DFT results

When orthorhombic Pd$_{3}$B (Imm2) is calculated with r²SCAN, the mean Bader basin volume (Pd) is 15.3 Å³ and the mean Bader basin volume (B) is 6.5 Å³.
We ran r2SCAN+U on wolframite-type MnMoO4 (P2/c) and found that its field gradient Vzz (Mn) is 2.05 ×10²¹ V/m², its field gradient's asymmetry (Mn) is 0.73, its quadrupole coupling size (Mn) is 16.4 MHz, its highest NQR line (Mn) is 4.52 MHz, its field gradient Vzz (Mo) is 8.58 ×10²¹ V/m² and its field gradient's asymmetry (Mo) is 0.95.
When K2CuF4 (Cmce) is calculated with r2SCAN+U, the computed band gap is 2.98 eV.
When orthorhombic EuInBr$_{3}$ (Cmcm) is calculated with r2SCAN+rVV10, the magnetisation is 0.48 T.
When trigonal KNpSnBr$_{6}$ (P$\bar{3}$1c) is calculated with r2SCAN+rVV10, the distance to the next valence band of its spin is 0.00 eV and the distance to the valence top of the other spin is 1.13 eV.
We ran r2SCAN+rVV10 on orthorhombic C$_{7}$H$_{4}$N$_{2}$O$_{2}$ (P2$_{1}$2$_{1}$2$_{1}$) and found that its electron mass (along a) is 1.8 m_e and its electron mass (along b) is 3.7 m_e.
We ran r²SCAN on orthorhombic CaIrGaAl (Cmc2$_{1}$) and found that its field gradient Vzz (Ca) is -4.02 ×10²¹ V/m², its field gradient's asymmetry (Ca) is 0.67, its quadrupole coupling size (Ca) is 3.97 MHz, its highest NQR line (Ca) is 0.809 MHz, its field gradient Vzz (Ga) is 9.22 ×10²¹ V/m² and its field gradient's asymmetry (Ga) is 0.13.
We ran r²SCAN on rhombohedral Na$_{4}$Ce$_{3}$YS$_{8}$ (R$\bar{3}$m) and found that its electron mass (in the ab plane) is 1.6 m_e and its electron mass (along c) is 1.4 m_e.
When UB2 (P6/mmm) is calculated with r²SCAN, the states at the Fermi level is 0.66 per eV per atom.
When orthorhombic Sc$_{2}$ZrFe$_{4}$Si$_{4}$ (Immm) is calculated with r²SCAN, the resistivity times mean free path along worst axis is 51.3 ×10⁻¹⁶ Ω m².
When tetragonal Sr$_{2}$Ag$_{4}$ZnAl$_{3}$ (P$\bar{4}$m2) is calculated with r²SCAN (remark: metallic, and in good metals electrons carry most of the heat), the bulk over shear modulus is 3.39, the longitudinal sound speed is 3.89 km/s, the transverse sound speed is 1.79 km/s, the mean sound speed is 2.02 km/s, the Debye temperature is 215 K and the minimum lattice thermal conductivity is 0.53 W/(m K).
When tetragonal Y$_{2}$TiRh$_{5}$B$_{2}$ (P4/mbm) is calculated with r²SCAN, the mean Bader basin volume (Y) is 12.9 Å³, the mean Bader basin volume (Ti) is 10.2 Å³, the mean Bader basin volume (Rh) is 18.3 Å³ and the mean Bader basin volume (B) is 8.2 Å³.
We ran r2SCAN+U on trigonal SrMnF$_{6}$ (P$\bar{3}$1c) and found that its mean Bader charge (Sr) is 1.78 e, its mean Bader charge (Mn) is 2.29 e and its mean Bader charge (F) is -0.68 e.
We ran r²SCAN on monoclinic ZrTi$_{4}$Ru (C2/m) and found that its permittivity at 633 nm (ε1) is 3.9 and its permittivity at 633 nm (ε2) is 28.
We ran r²SCAN on AgZn2Al (Pmm2) and found that its colour CIELAB (L*) is 91, its colour CIELAB (a*) is -1, its colour CIELAB (b*) is -1 and its colour CIELAB (C*) is 1.
We ran r²SCAN on Bi2ZrO5 (Pnma) and found that its quadrupole coupling size (Zr) is 11.2 MHz and its highest NQR line (Zr) is 2.96 MHz.